Computed values

r²SCAN gives cubic C (No. 227) (under a constant hydrostatic pressure of 4 GPa, in tension along [111], other stresses relaxed, stress and strain counted from the hydrostatic state) a volume change at 13.2% tensile strain of 12.0 %, a volume change at 13.8% tensile strain of 12.5 %, a volume change at 14.4% tensile strain of 13.0 % and a volume change at 15% tensile strain of 13.4 %.

PBEsol ΔSCF on r²SCAN+rVV10 geometries gives a Cl atom (bonded to In) of intact adsorbed InCl3 on adsorbate-free Si(100) with buckled Si-Si dimers in a p(2×2) arrangement (coverage 0.85 per nm²) (remark: its lab check passed, but had no case like this; partly dissociated, with a bond stretched by over 18%; at best metastable, as a reacted form is lower; a charge-transfer final state, so the main line may lie higher) a BE(Cl 2p3/2) relative to E_vac of the surface prior to adsorption (single-line experimental calibration) of 202.85 eV.

transition-state theory on optB88-vdW//r²SCAN+rVV10 predicts that the reaction [C5H9O2]* + Hf(NMe2)4 → NMe2* + [C5H9O2]Hf(NMe2)3 (Hf(NMe2)4 = tetrakis(dimethylamido)hafnium) at a full inhibitor layer of pivalic acid (bound by tBuCOOH + NH2* → C5H9O2* + NH3; 3.4 per nm²), less one molecule per cell, on NH₂/NH-terminated amorphous Si₃N₄ (4.3 NH₂/nm², 4.3 NH/nm²) (1.16 nm² cell, gas at 10 Pa) (remark: not checked against measurements; from a constrained structure, not a true saddle; its edge-sharing tetrahedra may be unusually reactive; one patch of a glass that a learned potential made; the slab has a lower form; with estimated vibrations) has a log10 of the rate constant from the adsorbed state in s⁻¹ at 250 °C of -27.6.

r²SCAN+rVV10//rev-vdW-DF2 gives the reaction CH3CH2CH2* → CH3CHCH2* + H* on Si-terminated CoSi2(111) (remark: not checked against measurements) a reaction energy at infinite separation of the adsorbed species of 0.32 eV.

RPBE ΔSCF on r²SCAN+rVV10 geometries gives a surface Mo atom (bonded to 10 Mo, and to C of the adsorbate; level with the adsorbate-free surface's top heavy atom; one of 6 alike) beside reacted InMe3 (split into CH3In (on Mo) and 2 × CH3 (on Mo)) on bare (110)-oriented molybdenum surface (coverage 0.89 per nm²) (remark: its lab check passed, but had no case like this; other products may be lower) a Mo 3d5/2 core-level binding energy relative to EF (calibrated against one experimental peak) of 227.73 eV and a molybdenum 3d5/2 core-electron binding energy shift (ΔCEBE) from the same level in the substrate of -0.17 eV.

r²SCAN+rVV10 predicts that single Mg atom on freestanding pristine hexagonal bilayer SiO₂ (where it lands) (remark: this method missed its lab check) has an atom–sheet distance, measured from the sheet's mid-plane of 5.23 angstrom.

RPBE//r²SCAN+rVV10 gives the reaction La* + 3 F* + CO(g) → La vacancy + LaF3(CO)(g) at a top La atom (originally bonded to 9 F) on LaF₃ (0001) surface (1.33 nm² cell) (remark: not checked against measurements) a total reaction energy per atom removed of 2.80 eV.

ωB97M-V//PBE0-D3(BJ) predicts that the gas-phase reaction Ti(CF3)(OMe)3 → Ti(CF3)(OMe)2 + OMe (remark: not checked against measurements; unsure, as CCSD(T) disagrees; a species has a lower, rearranged form) has a bond dissociation enthalpy, ΔH_298 of 382.4 kJ mol⁻¹, a reaction Gibbs energy, ΔrG, at T = 298 K and p = 1 bar of 330 kJ mol⁻¹, a reaction Gibbs energy, ΔrG, at T = 500 K and p = 1 bar of 291 kJ mol⁻¹ and a reaction Gibbs energy, ΔrG, at T = 700 K and p = 1 bar of 251 kJ mol⁻¹.

ωB97X-D3(BJ) predicts that gaseous BeF⁻ (singlet, anion of: beryllium monofluoride) has a beryllium–fluorine distance of 1.427 angstrom.

DD-PBE0 + transition-state theory with r²SCAN prefactors gives oxygen vacancy (V_O) in amorphous indium gallium zinc oxide with In:Ga:Zn = 1:1:4 (156-atom sample no. 4) (remark: a learned potential made the glass; not checked against measurements) an Arrhenius activation energy of the defect diffusivity (q = +2, 100–400 °C) of 1.58 eV and a log D0 (base 10, D0 in cm²/s) from the Arrhenius relation D = D0 exp(-Ea/kT), q = +2, 100 to 400 °C of -0.3.

r²SCAN+rVV10 gives monoclinic (P21/c) ZrO₂ with Al on 3.12% and Ga on 3.12% of cation sites and compensating vacancies on 1.56% of O sites (stress-free, one quasi-random Zr30AlGaO63 cell) (remark: not checked against measurements) a mean electronic dielectric constant of 4.78.

LAK on r²SCAN geometries gives a Ga atom (bonded to 4 O at 1.79 to 1.86 Å) in melt-quenched amorphous InGaZnO₄ (quench rate 270 K/ps) (defect-free, quenched sample 1) (remark: such values missed their lab check; a learned potential made the glass) a nuclear quadrupole coupling constant C_Q of ⁷¹Ga of 18.2 MHz.

DD-r²SCAN gives Ag on Si's site in zinc-blende SiGe (F-43m) (an ordered alloy, in its lowest form at each charge) (remark: the spin is unsure; not checked against measurements) a lowest eigenvalue of the elastic dipole tensor in charge state +1, with the Fermi level at the VBM (positive for lattice expansion) of -1.4 eV, an elastic dipole tensor, middle principal component, q = +1, EF at VBM, positive if the defect expands the lattice of 6.7 eV and a maximum eigenvalue of the elastic dipole tensor Pij for q = +1 and EF = E_VBM (positive = expansive) of 6.7 eV.

rev-vdW-DF2 predicts that the band of the Si-O stretch of O bonded to Hf and Si (mixed with the Si-O stretch of OH bonded to Si; motion of the slab's own bonds; the higher in wavenumber of 2 such; one mode per cell) at the reacting site after the step O-H* + O-Hf(C5H5)(NMe2)2* → (O)2Hf(C5H5)(NMe2)* + HNMe2 (earlier: HfCp(NMe2)3 binds at O-H and loses NMe2 as HNMe2) on a-SiO₂ with 4.1 surface OH sites per nm² (1.5 nm² cell) (remark: not checked against measurements; one small patch, and a learned potential made the glass; the product may have lower forms) has an infrared band strength per cell for out-of-plane polarisation of 440 km/mol.

binary-encounter-Bethe (BEB) theory on Hartree-Fock orbitals with an ωB97M-V threshold predicts that gaseous HfCl4(C2H4) (name: tetrachloro(ethylene)hafnium) (remark: not checked against measurements; Hartree-Fock's electronic state may differ from DFT's) has a total ionisation cross section σ_ion for 100 eV electrons of 19.5 Å², a total ionisation cross section σ_ion for 200 eV electrons of 15.3 Å², a total ionisation cross section σ_ion for 500 eV electrons of 8.88 Å² and a total ionisation cross section σ_ion for 1000 eV electrons of 5.35 Å².

ωB97M-V/SMD//B3LYP-D4 with no outer waters predicts that the aqueous conversion of [Zr(C2H2O3)(OH)2(H2O)3] (distorted pentagonal bipyramidal, singlet, ligand bound by 1 alcohol O and 1 carboxyl O) to [Zr(C2H3O3)(OH)3(H2O)] (octahedral, singlet, ligand bound by 1 alcohol OH and 1 carboxyl O, protonated at coordinated alcohol O) (balanced by liquid water; ligand, in any protonation state: glycolate) (remark: not checked against measurements) has a ΔG° at 25 °C of -11.1 kJ mol⁻¹.